GaAl2N3, (010) film, about 14 Å thick ({110} on the underlying cubic axes), with In for the outermost Al / AM05 / conduction band minimum below the vacuum level: 3.58 eV
Ga2Al2NP3(11-20) surface (#156), t_film = 7.3 Å / PBEsol+D3 / conduction band minimum below the vacuum level: 3.69 eV
Pb2CdS3 (Cmcm), (001) surface, 8.7 Å film / r2SCAN+SOC / conduction band minimum below the vacuum level: 3.87 eV
LaAuO(11-20) surface (#166), t_film = 6.1 Å / r2SCAN+D3(BJ)-ATM / conduction band minimum below the vacuum level: 2.40 eV
NiC4N2H8O4 (#12), two-dimensional (2D) nanosheet, thickness 1 layer / PBEsol / conduction band minimum below the vacuum level: 3.54 eV
InGaTe3 (P21/c), (001) surface, 5.5 Å film / PBEsol / conduction band minimum below the vacuum level: 3.98 eV
BaVAs2O8 (C2/m), (100) surface, 4.1 Å film / HSE12s (remark: doubtful: this k-mesh is coarse for a metal) / conduction band minimum below the vacuum level: 5.75 eV
RaZnPF(101) surface (#129), t_film = 7.6 Å / r2SCAN+D4 / conduction band minimum below the vacuum level: 2.66 eV
Rb2TeAt6(101) surface (#87), t_film = 6.7 Å / HSEsol / conduction band minimum below the vacuum level: 4.06 eV
HfTeSe4 (#10), two-dimensional (2D) nanosheet, layer count 4 / rVV10 / conduction band minimum below the vacuum level: 4.89 eV
InAlS3, Se substituting for S (site 1 of 3) in a sheet, 1 in 24 / r2SCAN / conduction band minimum below the vacuum level: 4.49 eV
LaCrS3(001) surface (#62), t_film = 6.5 Å / GAM / conduction band minimum below the vacuum level: 4.14 eV
Ga2S3 (Cm), (010) surface, 7.3 Å film / WC (remark: doubtful: the cells may differ in a second way, such as a distortion that only some of them made, so their differences needn't come from the stated change) / conduction band minimum below the vacuum level: 3.78 eV
CaPS3, neutral V_{P} in a sheet, supercell size: 40 atoms / PBEsol (remark: doubtful) / conduction band minimum below the vacuum level: 4.02 eV
AgCuF6(11-20) surface (#148), t_film = 7.9 Å / r2SCAN / conduction band minimum below the vacuum level: 8.83 eV
rocksalt silver chloride(001) surface, t_film = 10.9 Å / TPSS / conduction band minimum below the vacuum level: 4.27 eV [measured: AgCl (Fm-3m): electron affinity = 3 eV]